DFT results

r2SCAN meta-GGA run on LaNi2Ge3 [I4/mmm] finished: free-carrier plasma frequency = 3.93 eV, r.m.s. Fermi speed = 4.51 ×10⁵ m/s, ρ·λ = 14.9 ×10⁻¹⁶ Ω m², lowest plasma frequency ωp = 2.38 eV, maximum plasma frequency = 4.51 eV, ρλ product along the best axis = 11.4 ×10⁻¹⁶ Ω m²
r2SCAN meta-GGA run on NbNiTi4 [P4/mmm] finished: free-carrier plasma frequency = 3.65 eV, r.m.s. Fermi speed = 2.75 ×10⁵ m/s, ρ·λ = 11.4 ×10⁻¹⁶ Ω m², lowest plasma frequency ωp = 2.64 eV, maximum plasma frequency = 4.06 eV, ρλ product along the best axis = 9.12 ×10⁻¹⁶ Ω m²
r2SCAN meta-GGA run on Au5GaMg [P4/mmm] finished: free-carrier plasma frequency = 7.81 eV, r.m.s. Fermi speed = 11.5 ×10⁵ m/s, ρ·λ = 9.53 ×10⁻¹⁶ Ω m², lowest plasma frequency ωp = 7.22 eV, maximum plasma frequency = 8.10 eV, ρλ product along the best axis = 8.86 ×10⁻¹⁶ Ω m²
r2SCAN meta-GGA run on Li2PdGa [F-43m] finished: free-carrier plasma frequency = 7.60 eV, r.m.s. Fermi speed = 9.42 ×10⁵ m/s, ρ·λ = 8.26 ×10⁻¹⁶ Ω m²
r²SCAN+rVV10 run on MnSbSe2 [P21/m] finished: free-carrier plasma frequency = 1.51 eV, r.m.s. Fermi speed = 2.56 ×10⁵ m/s, ρ·λ = 62.3 ×10⁻¹⁶ Ω m², lowest plasma frequency ωp = 0.92 eV, maximum plasma frequency = 2.03 eV, ρλ product along the best axis = 42.1 ×10⁻¹⁶ Ω m²
r2SCAN meta-GGA run on Ti3Mn2Ga3 [P-62m] finished: free-carrier plasma frequency = 3.28 eV, r.m.s. Fermi speed = 4.08 ×10⁵ m/s, ρ·λ = 20.0 ×10⁻¹⁶ Ω m², lowest plasma frequency ωp = 2.30 eV, maximum plasma frequency = 4.65 eV, ρλ product along the best axis = 10.7 ×10⁻¹⁶ Ω m²
r2SCAN meta-GGA run on HfSc2Zr6 [C2/m] finished: free-carrier plasma frequency = 2.88 eV, r.m.s. Fermi speed = 2.64 ×10⁵ m/s, ρ·λ = 17.7 ×10⁻¹⁶ Ω m², lowest plasma frequency ωp = 2.34 eV, maximum plasma frequency = 3.40 eV, ρλ product along the best axis = 13.2 ×10⁻¹⁶ Ω m²
r2SCAN meta-GGA run on C2Nb3 [P-3m1] finished: free-carrier plasma frequency = 2.58 eV, r.m.s. Fermi speed = 3.09 ×10⁵ m/s, ρ·λ = 25.0 ×10⁻¹⁶ Ω m², lowest plasma frequency ωp = 1.20 eV, maximum plasma frequency = 3.05 eV, ρλ product along the best axis = 18.6 ×10⁻¹⁶ Ω m²
r2SCAN meta-GGA run on Sc5Zn6Zr [Cmmm] finished: free-carrier plasma frequency = 3.68 eV, r.m.s. Fermi speed = 3.79 ×10⁵ m/s, ρ·λ = 14.7 ×10⁻¹⁶ Ω m², lowest plasma frequency ωp = 3.44 eV, maximum plasma frequency = 3.94 eV, ρλ product along the best axis = 12.8 ×10⁻¹⁶ Ω m²
r2SCAN meta-GGA run on RuTi4 [R-3m] finished: free-carrier plasma frequency = 3.33 eV, r.m.s. Fermi speed = 2.76 ×10⁵ m/s, ρ·λ = 13.5 ×10⁻¹⁶ Ω m², lowest plasma frequency ωp = 3.26 eV, maximum plasma frequency = 3.36 eV, ρλ product along the best axis = 12.5 ×10⁻¹⁶ Ω m²
r²SCAN+rVV10 run on Y5Si2Sb2 [Cmce] finished: free-carrier plasma frequency = 1.96 eV, r.m.s. Fermi speed = 2.32 ×10⁵ m/s, ρ·λ = 32.8 ×10⁻¹⁶ Ω m², lowest plasma frequency ωp = 1.50 eV, maximum plasma frequency = 2.19 eV, ρλ product along the best axis = 28.5 ×10⁻¹⁶ Ω m²
r2SCAN meta-GGA run on AuPtSr3 [P21/c] finished: free-carrier plasma frequency = 2.12 eV, r.m.s. Fermi speed = 3.37 ×10⁵ m/s, ρ·λ = 38.9 ×10⁻¹⁶ Ω m², lowest plasma frequency ωp = 1.78 eV, maximum plasma frequency = 2.59 eV, ρλ product along the best axis = 27.3 ×10⁻¹⁶ Ω m²
r2SCAN meta-GGA run on MnRuY [Imma] finished: free-carrier plasma frequency = 3.59 eV, r.m.s. Fermi speed = 3.55 ×10⁵ m/s, ρ·λ = 14.8 ×10⁻¹⁶ Ω m², lowest plasma frequency ωp = 2.84 eV, maximum plasma frequency = 4.42 eV, ρλ product along the best axis = 10.1 ×10⁻¹⁶ Ω m²
r2SCAN meta-GGA run on AlCuIn [P4/nmm] finished: free-carrier plasma frequency = 7.52 eV, r.m.s. Fermi speed = 11.6 ×10⁵ m/s, ρ·λ = 10.6 ×10⁻¹⁶ Ω m², lowest plasma frequency ωp = 6.87 eV, maximum plasma frequency = 7.82 eV, ρλ product along the best axis = 9.91 ×10⁻¹⁶ Ω m²
r2SCAN meta-GGA run on GaRh2Sr2Zn [Ibam] finished: free-carrier plasma frequency = 3.56 eV, r.m.s. Fermi speed = 5.77 ×10⁵ m/s, ρ·λ = 24.2 ×10⁻¹⁶ Ω m², lowest plasma frequency ωp = 1.96 eV, maximum plasma frequency = 4.14 eV, ρλ product along the best axis = 18.5 ×10⁻¹⁶ Ω m²
r2SCAN meta-GGA run on LaCu2Zn [Pnma] finished: free-carrier plasma frequency = 3.88 eV, r.m.s. Fermi speed = 4.74 ×10⁵ m/s, ρ·λ = 16.5 ×10⁻¹⁶ Ω m², lowest plasma frequency ωp = 2.92 eV, maximum plasma frequency = 4.63 eV, ρλ product along the best axis = 12.1 ×10⁻¹⁶ Ω m²
r2SCAN meta-GGA run on CuRhZn2 [P4/mmm] finished: free-carrier plasma frequency = 5.09 eV, r.m.s. Fermi speed = 8.13 ×10⁵ m/s, ρ·λ = 15.9 ×10⁻¹⁶ Ω m², lowest plasma frequency ωp = 4.70 eV, maximum plasma frequency = 5.80 eV, ρλ product along the best axis = 12.5 ×10⁻¹⁶ Ω m²
r2SCAN meta-GGA run on AgAlCuZr [F-43m] finished: free-carrier plasma frequency = 5.30 eV, r.m.s. Fermi speed = 7.52 ×10⁵ m/s, ρ·λ = 13.2 ×10⁻¹⁶ Ω m²
r2SCAN meta-GGA run on CoSnTi [Pnma] finished: free-carrier plasma frequency = 2.06 eV, r.m.s. Fermi speed = 2.40 ×10⁵ m/s, ρ·λ = 30.4 ×10⁻¹⁶ Ω m², lowest plasma frequency ωp = 1.96 eV, maximum plasma frequency = 2.13 eV, ρλ product along the best axis = 28.2 ×10⁻¹⁶ Ω m²
r2SCAN meta-GGA run on P2RhW [P63/mmc] finished: free-carrier plasma frequency = 4.42 eV, r.m.s. Fermi speed = 4.90 ×10⁵ m/s, ρ·λ = 13.3 ×10⁻¹⁶ Ω m², lowest plasma frequency ωp = 4.00 eV, maximum plasma frequency = 5.17 eV, ρλ product along the best axis = 11.6 ×10⁻¹⁶ Ω m²
r2SCAN meta-GGA run on Ge2Nd2Zn15 [R-3m] finished: free-carrier plasma frequency = 4.05 eV, r.m.s. Fermi speed = 6.73 ×10⁵ m/s, ρ·λ = 22.1 ×10⁻¹⁶ Ω m², lowest plasma frequency ωp = 4.05 eV, maximum plasma frequency = 4.07 eV, ρλ product along the best axis = 21.9 ×10⁻¹⁶ Ω m²
r2SCAN meta-GGA run on Ce2OP2Pt [C2/m] finished: free-carrier plasma frequency = 1.04 eV, r.m.s. Fermi speed = 0.92 ×10⁵ m/s, ρ·λ = 53.1 ×10⁻¹⁶ Ω m², lowest plasma frequency ωp = 0.54 eV, maximum plasma frequency = 1.22 eV, ρλ product along the best axis = 38.3 ×10⁻¹⁶ Ω m²
r2SCAN meta-GGA run on SrSi (strontium monosilicide) [Pnma] finished: free-carrier plasma frequency = 1.97 eV, r.m.s. Fermi speed = 4.47 ×10⁵ m/s, ρ·λ = 60.2 ×10⁻¹⁶ Ω m², lowest plasma frequency ωp = 1.44 eV, maximum plasma frequency = 2.49 eV, ρλ product along the best axis = 40.7 ×10⁻¹⁶ Ω m²
r2SCAN meta-GGA run on As3CuLa2O [Pnma] finished: free-carrier plasma frequency = 2.35 eV, r.m.s. Fermi speed = 6.55 ×10⁵ m/s, ρ·λ = 62.6 ×10⁻¹⁶ Ω m², lowest plasma frequency ωp = 0.11 eV, maximum plasma frequency = 3.44 eV, ρλ product along the best axis = 32.3 ×10⁻¹⁶ Ω m²